Relaxed structures from a DFT study of the gas-phase ligand exchange Sc(N(CH3)2)3 + SiH2Cl2 → Sc(N(CH3)2)2Cl + SiH2ClN(CH3)2

They can include metastable forms and fragments. Learned potentials proposed many of the starting structures.

The products' complex (6 C, 2 Cl, 20 H, 3 N, 1 Sc and 1 Si atoms, singlet), relaxed in ωB97X-D3(BJ):
33
pbc="F F F"
Sc -0.249 -0.359 0.999
C 1.55 -1.305 -1.226
H 2.346 -1.673 -0.557
H 1.699 -0.224 -1.368
H 1.681 -1.78 -2.216
N 0.218 -1.577 -0.678
C 0.022 -3.023 -0.52
H 0.834 -3.469 0.08
H 0.007 -3.534 -1.501
H -0.931 -3.228 -0.013
C -0.623 1.867 -1.183
H 0.383 1.624 -1.552
H -1.207 2.282 -2.021
H -0.527 2.627 -0.392
N -1.279 0.66 -0.647
C -2.618 0.998 -0.116
H -3.231 1.497 -0.882
H -3.139 0.086 0.204
H -2.511 1.667 0.755
C 2.244 1.522 1.109
H 2.23 1.387 0.016
H 2.172 2.61 1.307
H 3.238 1.19 1.47
N 1.168 0.789 1.74
C 1.166 0.964 3.186
H 1.045 2.028 3.471
H 0.336 0.402 3.648
H 2.106 0.602 3.645
Cl -2.784 0.09 -3.154
Si -1.25 -0.743 -1.814
H -0.257 -0.697 -2.91
H -2.137 -1.833 -1.359
Cl -1.704 -1.449 2.478

The reactants' complex (6 C, 2 Cl, 20 H, 3 N, 1 Sc and 1 Si atoms, singlet), relaxed in ωB97X-D3(BJ):
33
pbc="F F F"
Sc 0.27 -0.444 0.463
C 1.317 -2.388 -1.418
H 1.98 -3.241 -1.175
H 1.353 -2.244 -2.517
H 0.287 -2.703 -1.167
N 1.684 -1.186 -0.692
C 3.038 -0.76 -0.97
H 3.19 -0.538 -2.046
H 3.282 0.153 -0.405
H 3.782 -1.532 -0.689
C -0.186 1.106 2.832
H -0.588 2.14 2.846
H -1.051 0.43 2.69
H 0.219 0.896 3.842
N 0.805 0.911 1.79
C 1.961 1.763 1.954
H 2.687 1.593 1.144
H 1.688 2.838 1.936
H 2.483 1.576 2.913
C -1.922 1.624 -0.4
H -1.997 1.744 0.688
H -1.219 2.378 -0.787
H -2.919 1.806 -0.84
N -1.437 0.273 -0.737
C -1.29 0.133 -2.197
H -0.89 -0.858 -2.449
H -2.263 0.254 -2.705
H -0.593 0.897 -2.575
Cl -2.5 -2.902 -0.99
Si -2.581 -1.011 -0.072
H -3.76 -0.56 -0.871
H -1.338 -1.555 0.829
Cl -3.494 -0.594 1.775
